orthorhombic lanthanum palladium phosphide (La2Pd3P) (space group #69) was studied in r2SCAN, where its La 5d electron count per atom (filled states) equals 1.9, its E_F-referenced center of mass of the occupied La 5d partial DOS equals -2.60 eV, its La 4f electron count per atom (filled states) equals 0.2, its E_F-referenced center of mass of the occupied La 4f partial DOS equals -2.06 eV, its Pd 4d electron count per atom (filled states) equals 9.3 and its E_F-referenced center of mass of the occupied Pd 4d partial DOS equals -3.14 eV.
Within r2SCAN, tetragonal lanthanum cobalt gallium nitride (LaCoGaN) (space group #129) is found to have a La 5d electron count per atom (filled states) of 1.7, an E_F-referenced center of mass of the occupied La 5d partial DOS of -2.76 eV, a La 4f electron count per atom (filled states) of 0.2, an E_F-referenced center of mass of the occupied La 4f partial DOS of -2.25 eV, a Co 3d electron count per atom (filled states) of 7.8 and an E_F-referenced center of mass of the occupied Co 3d partial DOS of -1.72 eV.